First-principles data

* m-ZrO2 (100) slab in vacuum (P21/c, 6 cation layers), with 1 H2O taken up on each face per 28 Å² cell: r2SCAN+rVV10 (remark: not checked against measurements; sensitive to the arrangement of H; the k-mesh can miss a band edge) electron affinity E_vac − EC (bulk EC, avg. of both faces) 2.77 eV
* a free-standing (001) film of 8 cation layers cut from polar orthorhombic (Pca21) Hf0.5Zr0.5O2, polar axis c, Hf and Zr in alternate planes, with 1 × (F⁻ added on the positive face and O replaced by F on the negative face) per 26 Å² cell: HSE06 on r2SCAN+rVV10 geometries (remark: not checked against measurements; the k-mesh can miss a band edge) electron affinity E_vac − EC (bulk EC, surface with positive bound polarization charge) 1.85 eV, EA (bulk band edge, negative polar face) 2.53 eV
* m-HfO2 (011) slab in vacuum (P21/c, 8 cation layers), with 4 H2O taken up on each face per 37 Å² cell: one-shot HSE06 on r2SCAN+rVV10 orbitals and geometries (remark: not checked against measurements; some molecules are loosely bound and turn easily; sensitive to the arrangement of H; the k-mesh can miss a band edge) electron affinity E_vac − EC (bulk EC, avg. of both faces) 0.21 eV